{"formula": "m-HfO2", "case": "magnesium atom occupying a hafnium lattice site paired with a nitrogen atom occupying an oxygen lattice site, charge 0, spin 1/2, on the O site with 3 Hf at a mean 2.08 Å, about C1 symmetry, nucleus: Mg with 6 O at 2.01 to 2.29 Å and 1 N at 2.37 Å, part of the defect, 2.37 Å from the atom with the most spin", "xc": "HSE06", "remark": "the isotropic part lacks core polarization", "principal value of A(²⁵Mg) with the lowest magnitude [MHz]": 2.46, "magnesium-25 hyperfine interaction along the principal axis of second-strongest coupling [MHz]": 3.17, "largest-magnitude principal value of the ²⁵Mg hyperfine tensor [MHz]": 3.63}
{"formula": "h-BN", "sg": "P63/mmc", "case": "Mg on B's site next to N on B's site, at the measured lattice, charge 0, spin 1/2, about C1 symmetry, nucleus: Mg with 4 N at 1.88 to 2.20 Å, part of the defect, 2.83 Å from the atom with the most spin", "xc": "HSE06", "remark": "the isotropic part lacks core polarization", "principal value of A(²⁵Mg) with the lowest magnitude [MHz]": -1.92, "magnesium-25 hyperfine interaction along the principal axis of second-strongest coupling [MHz]": -2.08, "largest-magnitude principal value of the ²⁵Mg hyperfine tensor [MHz]": -3.34}